NbV3O8 in Cm was studied in Boltzmann equation in r2SCAN+U (remark: without scattering by spins), where its r2SCAN+U Boltzmann-transport phonon thermal conductivity anisotropy factor (highest/lowest direction) at T = 300 K equals 1.65, its lattice thermal conductivity along the least conductive direction at 300 K (BTE, r2SCAN+U) equals 5.22 W/mK and its Tr(κph)/3 at 300 K from the phonon Boltzmann equation at the r2SCAN+U level equals 6.48 W/mK. Mn7SiO12 in I41/acd was studied in Boltzmann equation in r2SCAN+U (remark: without scattering by spins), where its r2SCAN+U Boltzmann-transport phonon thermal conductivity anisotropy factor (highest/lowest direction) at T = 300 K equals 1.06, its lowest directional κL at 300 K (r²SCAN+U) equals 2.93 W/mK and its Tr(κph)/3 at 300 K from the phonon Boltzmann equation at the r2SCAN+U level equals 2.98 W/mK. Cu3V2O8 in P21/c was studied in Boltzmann equation in r2SCAN+U (remark: without scattering by spins), where its r2SCAN+U Boltzmann-transport phonon thermal conductivity anisotropy factor (highest/lowest direction) at T = 300 K equals 3.02, its lattice thermal conductivity along the least conductive direction at 300 K (BTE, r2SCAN+U) equals 2.49 W/mK and its mean phonon thermal conductivity κph at 300 K calculated using r2SCAN with a Hubbard U correction equals 5.77 W/mK. Ca2MnSbO6 in P2_1/m was studied in Boltzmann equation in r2SCAN+U (remark: without scattering by spins), where its r2SCAN+U Boltzmann-transport phonon thermal conductivity anisotropy factor (highest/lowest direction) at T = 300 K equals 1.50, its lattice thermal conductivity along the least conductive direction at 300 K (BTE, r2SCAN+U) equals 3.71 W/mK, its Tr(κph)/3 at 300 K from the phonon Boltzmann equation at the r2SCAN+U level equals 4.84 W/mK and its average lattice thermal conductivity at 300 K for a grain size of 50 nm (r2SCAN+U) equals 3.1 W/mK.